Computed values

CsLaIn2Cl6 [R3] / hybrid DFT (HSE06) / computed band gap: 4.3 eV
Ba8Bi5S [I-4, No. 82] / r²SCAN+rVV10 / computed band gap: 0.0 eV
TlCaBiI6 [P312] / hybrid DFT (HSE06) / computed band gap: 2.9 eV
C16H13BrN2O4S [P-1, No. 2] / r²SCAN+rVV10 / computed band gap: 2.2 eV
TaRhSi [Pnma, No. 62] / DFT (r2SCAN) / computed band gap: 0.0 eV
Er3O2F5 [Pnma, No. 62] / hybrid DFT (HSE06) (remark: 4f levels left out) / computed band gap: 7.5 eV
Ca2(SO3)2·H2O [Pbcn] / hybrid DFT (HSE06) / computed band gap: 6.8 eV
Sr3CaCoO6 [R-3c] / r²SCAN+U / computed band gap: 1.8 eV